First-principles data

DFT (PBEsol) gives Nb3Ru2Mo3 in Immm a bulk modulus B0 of 248 GPa. DFT (PBEsol) predicts that CoAgAl2 in Fm-3m has a C44 of 81.57 GPa, a Hill-averaged Poisson ratio of 0.357, a vL (polycrystal) of 5.574 km/s, a shear sound speed (polycrystalline) of 2.630 km/s and a Debye temperature from elastic constants of 370.0 K. HLE16 gives CsSrBi in P4/nmm (at 1 GPa) (remark: doubtful) an orientationally averaged effective hole mass (harmonic average) of 1.516 m₀. DFT (PBEsol) gives IrCo4Al5 in P4/mmm, tetragonal (remark: without LO-TO splitting) a top zone-centre optical mode of 430 1/cm.